DFT results

With HSE06-D3(BJ)//r²SCAN+rVV10, we obtain for the reaction GaCl2* + F* + HCl(g) → GaCl3* + HF(g) at the added Ga atom (originally bonded to 6 F) on GaF3(01-12) with an extra GaF3 formula unit (surface area of 2.01 nm² per cell) (remark: not checked against measurements) a reaction energy of the ligand's uptake of -0.17 eV. Calculations on the reaction Mg(PMe3)* + PMe3(g) → Mg(PMe3)2* at a top Mg atom (originally bonded to 5 Cl) on MgCl2(10-14) surface (surface area of 1.56 nm² per cell) with HSE06-D3(BJ)//r²SCAN+rVV10 (remark: not checked against measurements; a state may be metastable) yield a reaction energy of the ligand's uptake of -0.36 eV.